DFT results

crystal, system, functional, remark, energy barrier for the surface reaction from the adsorbed initial state [eV]
the reaction acac* → CH3CCHC(CH3)O* + O* on Al/Co-terminated CoAl(110), acac: acetylacetonate, optB88-vdW//rev-vdW-DF2, the same calculation in rev-vdW-DF2 missed its lab check, 0.45